First-principles data

We ran r2SCAN+U on the (11-26) surface plane of Mo₃ScKO₈ (P6₃mc, hexagonal) (remark: perhaps lowered by a distortion) and found that its surface energy per unit area is 0.72 J/m². When CaAs2P (P-1) (no spin) is calculated with DFT-r2SCAN, the formation energy is -0.70 eV per atom.